DFT results

According to r2SCAN, InGeTe₃(100) [P2₁/m] (11.1 Å film) has a surface formation energy of 0.1 J/m^2.